Crystal  Space group  Case  Theory  E_surf [J m-2]
Ta2BP  R-3m  (11-20) surface, 6.7 Å film  SevenNet-l3i5 (machine-learned potential)  2.04